Computed values

We ran GGA-PBE on rhombohedral MgCdPb2O6 (R3) (remark: doubtful: the gap is so narrow that the bands may be inverted) and found that its direction-averaged hole mass m_h (harmonic mean) is 2.432 m_0.